Calculated properties

crystal & space group & functional & result \\
\hline
zinc germanium dinitride & R3̄m & PET-MAD-S 1.6+D3(BJ) (machine-learned potential) & lowest optical phonon at the zone centre (negative if imaginary) 108.0 cm⁻¹ \\
Au₂Na & Fd3̄m & DFT-PBEsol & lowest optical phonon at the zone centre (negative if imaginary) 59.71 cm⁻¹; electron-phonon coupling constant λ 0.239; electrons' mean free path at 300 K 18.72 nm \\